Relaxed structures from a DFT study of the gas-phase ligand exchange AlH(CH3)2 + SnCl4 → AlH(CH3)Cl + Sn(CH3)Cl3

They can include metastable forms and fragments. Learned potentials proposed many of the starting structures.

The products' complex (1 Al, 2 C, 4 Cl, 7 H and 1 Sn atoms, singlet), relaxed in ωB97X-D3(BJ):
15
pbc="F F F"
Al -1.47 -0.222 -0.193
C 2.314 -0.852 -1.029
H 2.513 -1.793 -0.503
H 3.18 -0.527 -1.62
H 1.424 -0.963 -1.663
C -3.21 0.175 0.558
H -3.131 0.506 1.606
H -3.727 0.967 -0.01
H -3.86 -0.716 0.541
H -1.152 -0.538 -1.712
Sn 1.908 0.635 0.391
Cl 2.354 0.47 2.622
Cl 3.188 2.475 -0.2
Cl -0.137 -1.388 1.089
Cl -0.192 1.772 0.123
